{"compound": "AuBiTe3", "space_group": "Cmc21", "method": "HSE", "computed VBM–CBM gap [eV]": 0.57}
{"compound": "Hf4VN4", "space_group": "I4/m", "system": "(100) surface, 3.4 Å film", "method": "HSE", "computed VBM–CBM gap [eV]": 0.00}
{"compound": "FrLuS2", "space_group": "R-3m", "system": "(11-20) surface, 9.9 Å film", "method": "HSE", "computed VBM–CBM gap [eV]": 2.85}
{"compound": "CdO", "space_group": "Pm-3n", "system": "(001) surface, 11.4 Å film", "method": "N12", "computed VBM–CBM gap [eV]": 0.15, "lab value": "bulk CdO (rocksalt, Fm-3m): band gap 0.84 eV (300 K, indirect)"}